When TaMnRu₂ in P4/mmm is calculated with r2SCAN, the ε2^inter(0.5 eV) is 43, the ε2^inter(0.75 eV) is 38, the ε2^inter(1 eV) is 23, the ε2^inter(1.25 eV) is 23, the ε2^inter(1.5 eV) is 22 and the ε2^inter(2 eV) is 26.
We ran r2SCAN on LaZr₂Si₄ in Immm and found that its ε2^inter(3 eV) is 12 and its ε2^inter(5 eV) is 12.
We ran r2SCAN on Rh2AgZn3 in Cmmm and found that its ε2^inter(3 eV) is 10 and its ε2^inter(5 eV) is 6.5.
When Ca₂NiRhSn₂ in Pmc2₁ is calculated with r2SCAN, the ε2^inter(0.5 eV) is 87, the ε2^inter(0.75 eV) is 44, the ε2^inter(1 eV) is 30, the ε2^inter(1.25 eV) is 22, the ε2^inter(1.5 eV) is 16 and the ε2^inter(2 eV) is 9.6.
When LaPdGe₂ in Cmcm is calculated with r2SCAN, the ε2^inter(0.5 eV) is 46, the ε2^inter(0.75 eV) is 44, the ε2^inter(1 eV) is 29, the ε2^inter(1.25 eV) is 19, the ε2^inter(1.5 eV) is 17 and the ε2^inter(2 eV) is 15.
When MgAl₅ in Amm2 is calculated with r2SCAN, the ε2^inter(0.5 eV) is 175, the ε2^inter(0.75 eV) is 120, the ε2^inter(1 eV) is 115, the ε2^inter(1.25 eV) is 60, the ε2^inter(1.5 eV) is 36 and the ε2^inter(2 eV) is 16.
When SrRh₆Ga₁₂ in R-3m is calculated with r2SCAN, the ε2^inter(3 eV) is 13 and the ε2^inter(5 eV) is 10.
We ran r2SCAN on HfTa₂N₄ in Cmcm and found that its ε2^inter(0.5 eV) is 27, its ε2^inter(0.75 eV) is 15, its ε2^inter(1 eV) is 13, its ε2^inter(1.25 eV) is 14, its ε2^inter(1.5 eV) is 14 and its ε2^inter(2 eV) is 7.1.
We ran r2SCAN on WFe4Ir in F-43m and found that its ε2^inter(0.5 eV) is 113, its ε2^inter(0.75 eV) is 82, its ε2^inter(1 eV) is 39, its ε2^inter(1.25 eV) is 33, its ε2^inter(1.5 eV) is 34 and its ε2^inter(2 eV) is 40.
When SmPtGa in Pnma is calculated with r2SCAN, the ε2^inter(3 eV) is 9.9 and the ε2^inter(5 eV) is 7.8.
We ran r2SCAN on Sc₄MgAg in P4/mmm and found that its ε2^inter(0.5 eV) is 64, its ε2^inter(0.75 eV) is 37, its ε2^inter(1 eV) is 29, its ε2^inter(1.25 eV) is 21, its ε2^inter(1.5 eV) is 17 and its ε2^inter(2 eV) is 18.
When Sr4IrZn3 in Pmm2 is calculated with r2SCAN, the ε2^inter(0.5 eV) is 65, the ε2^inter(0.75 eV) is 38, the ε2^inter(1 eV) is 31, the ε2^inter(1.25 eV) is 20, the ε2^inter(1.5 eV) is 13 and the ε2^inter(2 eV) is 11.